PBEsol gives tetragonal PtAlIn (P4/nmm) (1/1 superlattice) a Debye temperature Θ_D from the average sound velocity of 235.9 K.
PET-MAD-S 1.6 (machine-learned potential) predicts that monoclinic TiNbW2C3 (Cm) (1/1 superlattice) has a Debye temperature Θ_D from the average sound velocity of 492.5 K.
r2SCAN predicts that Pt2Mo-type MoNi2 has a Debye temperature Θ_D from the average sound velocity of 469.9 K.
r2SCAN predicts that trigonal NaLaNiCuAs2 (P3m1) (1/1 superlattice) has a Debye temperature Θ_D from the average sound velocity of 286.1 K.